First-principles data

When Ca2Mg2As2O [I4/mmm, tetragonal] is calculated with HSE06 + spin-orbit coupling, the intrinsic carrier conc. (T = 900 K) is 1.9e+15 per cm³.
When BaLaCuTeS2 [Cmcm, orthorhombic] is calculated with r2SCAN + spin-orbit coupling (remark: The undoped crystal's own electrons and holes change the coefficient by 10 μV/K or more up to 10¹⁸ per cm³ at 900 K, and the second set's often at heavier doping and lower temperature too. Those values hang on the gap, and on giving electrons and holes the same relaxation time. r2SCAN usually makes a gap too narrow. HSE06 gives these bands a gap of 1.60 eV), the intrinsic carrier conc. (T = 600 K) is 9.7e+14 per cm³ and the intrinsic carrier conc. (T = 900 K) is 8.4e+16 per cm³.
We ran r2SCAN + spin-orbit coupling on CaZnAs [C2/m] (remark: The undoped crystal's own electrons and holes change the coefficient by 10 μV/K or more up to 10¹⁸ per cm³ at 600 K and up to 10¹⁹ at 900 K, and the second set's often at heavier doping and lower temperature too. Those values hang on the gap, and on giving electrons and holes the same relaxation time. r2SCAN usually makes a gap too narrow. HSE06 gives these bands a gap of 0.77 eV) and found that its intrinsic carrier conc. (T = 300 K) is 1.1e+14 per cm³, its intrinsic carrier conc. (T = 600 K) is 1.4e+17 per cm³ and its intrinsic carrier conc. (T = 900 K) is 2.3e+18 per cm³.
We ran HSE06 + spin-orbit coupling on YAgTe2 [P-421m] and found that its intrinsic carrier conc. (T = 900 K) is 1.3e+16 per cm³.
We ran r2SCAN + spin-orbit coupling on Cd2ZnSe2S [Cmc21, orthorhombic] and found that its intrinsic carrier conc. (T = 900 K) is 2.9e+15 per cm³.
When Rb2P3 [Fmmm, orthorhombic] is calculated with HSE06 + spin-orbit coupling, the intrinsic carrier conc. (T = 900 K) is 2.7e+16 per cm³.
We ran HSE06 + spin-orbit coupling on SiTe [Cm, monoclinic] and found that its intrinsic carrier conc. (T = 600 K) is 1.4e+16 per cm³ and its intrinsic carrier conc. (T = 900 K) is 5.7e+17 per cm³.
We ran r2SCAN + spin-orbit coupling on Ge2TeSe [Pm] (remark: The undoped crystal's own electrons and holes change the coefficient by 10 μV/K or more up to 10¹⁸ per cm³ at 300 K, up to 10¹⁹ at 600 K and up to 10²⁰ at 900 K, and the second set's often at heavier doping and lower temperature too. Those values hang on the gap, and on giving electrons and holes the same relaxation time. r2SCAN usually makes a gap too narrow. HSE06 gives these bands a gap of 0.11 eV) and found that its intrinsic carrier conc. (T = 300 K) is 1.1e+18 per cm³, its intrinsic carrier conc. (T = 600 K) is 7.4e+18 per cm³ and its intrinsic carrier conc. (T = 900 K) is 2.4e+19 per cm³.
We ran HSE06 + spin-orbit coupling on Cu2ZrS3 [C2/m, monoclinic] and found that its intrinsic carrier conc. (T = 900 K) is 4.3e+16 per cm³.
We ran HSE06 + spin-orbit coupling on Bi2SeS2 [R-3m, rhombohedral] and found that its intrinsic carrier conc. (T = 300 K) is 5.2e+13 per cm³, its intrinsic carrier conc. (T = 600 K) is 1e+17 per cm³ and its intrinsic carrier conc. (T = 900 K) is 1.8e+18 per cm³.
When Ba5PtSe4 [I4/mmm, tetragonal] is calculated with r2SCAN + spin-orbit coupling (remark: The undoped crystal's own electrons and holes change the coefficient by 10 μV/K or more up to 10¹⁸ per cm³ at 900 K, and the second set's often at heavier doping and lower temperature too. Those values hang on the gap, and on giving electrons and holes the same relaxation time. r2SCAN usually makes a gap too narrow. HSE06 gives these bands a gap of 1.75 eV), the intrinsic carrier conc. (T = 900 K) is 3.6e+16 per cm³.
When Sr2Ca2P2O [I4/mmm] is calculated with r2SCAN + spin-orbit coupling, the intrinsic carrier conc. (T = 900 K) is 8e+15 per cm³.
We ran HSE06 + spin-orbit coupling on RbCuPdSe5 [P21/m, monoclinic] and found that its intrinsic carrier conc. (T = 900 K) is 8e+15 per cm³.
We ran r2SCAN + spin-orbit coupling on Au2SbS2 [C2/m, monoclinic] (remark: The undoped crystal's own electrons and holes change the coefficient by 10 μV/K or more up to 10¹⁸ per cm³ at 600 K and up to 10¹⁹ at 900 K, and the second set's often at heavier doping and lower temperature too. Those values, of which some even have their sign reversed, hang on the gap, and on giving electrons and holes the same relaxation time. r2SCAN usually makes a gap too narrow. HSE06 gives these bands a gap of 1.18 eV) and found that its intrinsic carrier conc. (T = 600 K) is 9.2e+16 per cm³ and its intrinsic carrier conc. (T = 900 K) is 1.9e+18 per cm³.
When Ag3Bi3SnSe8 [R-3m, rhombohedral] is calculated with HSE06 + spin-orbit coupling, the intrinsic carrier conc. (T = 300 K) is 3e+15 per cm³, the intrinsic carrier conc. (T = 600 K) is 8e+17 per cm³ and the intrinsic carrier conc. (T = 900 K) is 7.8e+18 per cm³.
We ran HSE06 + spin-orbit coupling on BaAu2Te2 [I41/amd, tetragonal] and found that its intrinsic carrier conc. (T = 900 K) is 1.8e+15 per cm³.